Crystal; Symmetry; Functional; Remark; Energy relative to the composition-weighted average of BaZrS3 and BaHfS3 in their Pnma forms [meV/atom]
Zr3HfBa4S12; P-1, triclinic; rev-vdW-DF2; doubtful: it includes the strain energy of another functional's geometry; -0.089